Simulation summary

| Compound | Case | Method | Remark | Displacement field D in the middle of the film [μC/cm²] |
|---|---|---|---|---|
| short-circuited metal-ferroelectric-metal capacitor of P4mm PbZr0.5Ti0.5O3(001) with NiO2-terminated LaNiO3(001) as the metal | 17 cation planes thick, ending in PbO, ordered alloy, cubic perovskite LaNiO3 strained to fit the film, abrupt single-domain model | r2SCAN+rVV10 | not checked against measurements; the electrode is strained by up to 5.1%; sensitive to spin; carriers spilled into the film in r2SCAN+rVV10, so barriers and fields reflect a pinned band edge, not the interface | 71.7 |